Ag3SbS4 (No. 121); DFT-r2SCAN; strongest infrared line: 334 cm-1; strongest infrared line's intensity: 707 km/mol; total infrared intensity: 1622 km/mol; highest polar longitudinal frequency: 355 cm-1
Sr2PtIrO6 (No. 12); r2SCAN and HSE06; strongest infrared line: 631 cm-1; strongest infrared line's intensity: 2183 km/mol; total infrared intensity: 10409 km/mol; highest polar longitudinal frequency: 719 cm-1
MgFeV(P2O7)2 (No. 1); r2SCAN+U and HSE06; strongest infrared line: 1151 cm-1; strongest infrared line's intensity: 3669 km/mol; total infrared intensity: 19493 km/mol; highest polar longitudinal frequency: 1286 cm-1
ZnNiP4O12 (No. 15); r2SCAN+U and HSE06; strongest infrared line: 997 cm-1; strongest infrared line's intensity: 2706 km/mol; total infrared intensity: 12757 km/mol; highest polar longitudinal frequency: 1372 cm-1
Nd2O2Te (neodymium oxytelluride) (No. 139); DFT-r2SCAN; strongest infrared line: 348 cm-1; strongest infrared line's intensity: 2724 km/mol; total infrared intensity: 4214 km/mol; highest polar longitudinal frequency: 537 cm-1
Y2As4O9 (No. 2); DFT-r2SCAN; strongest infrared line: 614 cm-1; strongest infrared line's intensity: 1412 km/mol; total infrared intensity: 10911 km/mol; highest polar longitudinal frequency: 857 cm-1
NaBrO3 (sodium bromate) (No. 198); DFT-r2SCAN; strongest infrared line: 789 cm-1; strongest infrared line's intensity: 914 km/mol; total infrared intensity: 1478 km/mol; highest polar longitudinal frequency: 844 cm-1
La2O2Te (lanthanum oxytelluride) (No. 139); DFT-r2SCAN; strongest infrared line: 293 cm-1; strongest infrared line's intensity: 2848 km/mol; total infrared intensity: 4493 km/mol; highest polar longitudinal frequency: 522 cm-1
Li3AlMo2O6(AsO4)2 (No. 2); DFT-r2SCAN; strongest infrared line: 693 cm-1; strongest infrared line's intensity: 3156 km/mol; total infrared intensity: 17783 km/mol; highest polar longitudinal frequency: 1001 cm-1
Bi4Ti3O12 (Cc); DFT-r2SCAN; strongest infrared line: 244 cm-1; strongest infrared line's intensity: 3772 km/mol; total infrared intensity: 29966 km/mol; highest polar longitudinal frequency: 876 cm-1
scheelite-type dysprosium niobate; DFT-r2SCAN; strongest infrared line: 644 cm-1; strongest infrared line's intensity: 3029 km/mol; total infrared intensity: 6262 km/mol; highest polar longitudinal frequency: 830 cm-1
RbInMo2O8 (rubidium indium molybdate) (No. 164); DFT-r2SCAN; strongest infrared line: 845 cm-1; strongest infrared line's intensity: 5293 km/mol; total infrared intensity: 8013 km/mol; highest polar longitudinal frequency: 976 cm-1
BaZnSi3O8 (No. 2); DFT-r2SCAN; strongest infrared line: 973 cm-1; strongest infrared line's intensity: 1182 km/mol; total infrared intensity: 8855 km/mol; highest polar longitudinal frequency: 1179 cm-1
KGdTe2 (No. 166); r2SCAN+rVV10 and PBEsol; strongest infrared line: 115 cm-1; strongest infrared line's intensity: 435 km/mol; total infrared intensity: 647 km/mol; highest polar longitudinal frequency: 167 cm-1
Sr6Nb2O11 (No. 1); DFT-r2SCAN; strongest infrared line: 582 cm-1; strongest infrared line's intensity: 1352 km/mol; total infrared intensity: 16649 km/mol; highest polar longitudinal frequency: 784 cm-1
AgMgPt2O6 (Cmmm); r2SCAN and HSE06; strongest infrared line: 565 cm-1; strongest infrared line's intensity: 1868 km/mol; total infrared intensity: 4751 km/mol; highest polar longitudinal frequency: 703 cm-1
TiV2O7 (Pa-3); DFT-r2SCAN; strongest infrared line: 769 cm-1; strongest infrared line's intensity: 11011 km/mol; total infrared intensity: 27873 km/mol; highest polar longitudinal frequency: 1029 cm-1
akimotoite (magnesium metasilicate) (No. 148); DFT-r2SCAN; strongest infrared line: 586 cm-1; strongest infrared line's intensity: 1813 km/mol; total infrared intensity: 3966 km/mol; highest polar longitudinal frequency: 949 cm-1
Ge3AsP2 (No. 12); r2SCAN+rVV10 and r2SCAN; strongest infrared line: 352 cm-1; strongest infrared line's intensity: 219 km/mol; total infrared intensity: 660 km/mol; highest polar longitudinal frequency: 380 cm-1
Ni2PdTiO6 (No. 146); r2SCAN+U and HSE06; strongest infrared line: 473 cm-1; strongest infrared line's intensity: 3199 km/mol; total infrared intensity: 12636 km/mol; highest polar longitudinal frequency: 736 cm-1
ZnGaAlF6 (P312); DFT-r2SCAN; strongest infrared line: 566 cm-1; strongest infrared line's intensity: 817 km/mol; total infrared intensity: 2680 km/mol; highest polar longitudinal frequency: 645 cm-1
NaCdAsO4 (No. 62); DFT-r2SCAN; strongest infrared line: 744 cm-1; strongest infrared line's intensity: 602 km/mol; total infrared intensity: 3044 km/mol; highest polar longitudinal frequency: 886 cm-1
BaEu2PtO5 (P-4b2); PBEsol+U; strongest infrared line: 592 cm-1; strongest infrared line's intensity: 1591 km/mol; total infrared intensity: 7235 km/mol; highest polar longitudinal frequency: 692 cm-1
Tl2CS3 (C2/c); r2SCAN+rVV10 and r2SCAN; strongest infrared line: 887 cm-1; strongest infrared line's intensity: 836 km/mol; total infrared intensity: 2309 km/mol; highest polar longitudinal frequency: 919 cm-1
BaNb2O6 (Pbam); DFT-r2SCAN; strongest infrared line: 138 cm-1; strongest infrared line's intensity: 3207 km/mol; total infrared intensity: 15889 km/mol; highest polar longitudinal frequency: 845 cm-1
alpha-Ga4GeO8; DFT-r2SCAN; strongest infrared line: 392 cm-1; strongest infrared line's intensity: 1872 km/mol; total infrared intensity: 8720 km/mol; highest polar longitudinal frequency: 812 cm-1
Nd4FeOS6 (No. 186); r2SCAN and HSE06; strongest infrared line: 177 cm-1; strongest infrared line's intensity: 1569 km/mol; total infrared intensity: 7465 km/mol; highest polar longitudinal frequency: 451 cm-1
orthorhombic strontium bismuth niobate; DFT-r2SCAN; strongest infrared line: 207 cm-1; strongest infrared line's intensity: 3382 km/mol; total infrared intensity: 23432 km/mol; highest polar longitudinal frequency: 885 cm-1
CaSc2O4 (calcium scandate) (No. 227); DFT-r2SCAN; strongest infrared line: 283 cm-1; strongest infrared line's intensity: 5018 km/mol; total infrared intensity: 6563 km/mol; highest polar longitudinal frequency: 672 cm-1
BiScF6 (No. 148); DFT-r2SCAN; strongest infrared line: 382 cm-1; strongest infrared line's intensity: 1927 km/mol; total infrared intensity: 4312 km/mol; highest polar longitudinal frequency: 591 cm-1
perovskite potassium magnesium fluoride (No. 221); DFT-r2SCAN; strongest infrared line: 474 cm-1; strongest infrared line's intensity: 493 km/mol; total infrared intensity: 1115 km/mol; highest polar longitudinal frequency: 567 cm-1
salesite basic copper iodate; r2SCAN+rVV10 and HSE06; strongest infrared line: 3382 cm-1; strongest infrared line's intensity: 971 km/mol; total infrared intensity: 5282 km/mol; highest polar longitudinal frequency: 3410 cm-1